Computed values

SbScSe2Te (R3m) (lattice parameters set to SbGaSe2Te values) was studied in r2SCAN0, where its theoretical E_g equals 1.04 eV.
Experiment gives unstrained CdSe (P63mc) a band gap of 1.74 eV (300 K). hexagonal cadmium(II) selenide (+1% [0001] uniaxial strain) was studied in PBEsol0, where its theoretical E_g equals 1.89 eV.